Simulation summary

## Cu3Rh2Sr2 (space group C2/m)
DFT (r2SCAN) results
L* value: 78
colour parameter a*: 1
CIELAB b*: 3
C*: 3

## TlLiK2Sb2 (space group Ibam)
r²SCAN+rVV10 results
L* value: 64
colour parameter a*: 4
CIELAB b*: 1
C*: 4

## AgCu2Sr2 (space group Immm)
DFT (r2SCAN) results
L* value: 82
colour parameter a*: 0.00
CIELAB b*: 7
C*: 7

## Mg3Au4Ge (space group R-3m)
DFT (r2SCAN) results
L* value: 91
colour parameter a*: 0.00
CIELAB b*: -1
C*: 1

## Rh5GaSn2 (space group Pbam)
DFT (r2SCAN) results
L* value: 82
colour parameter a*: 0.00
CIELAB b*: 6
C*: 6

## Au2RhCa6 (space group P-62m)
DFT (r2SCAN) results
L* value: 82
colour parameter a*: -2
CIELAB b*: 5
C*: 5

## Cu4Pd2La3 (space group C2/m)
DFT (r2SCAN) results
L* value: 73
colour parameter a*: -2
CIELAB b*: -4
C*: 5

## alpha-ThSi2-type LaSi2
DFT (r2SCAN) results
L* value: 77
colour parameter a*: 1
CIELAB b*: 6
C*: 6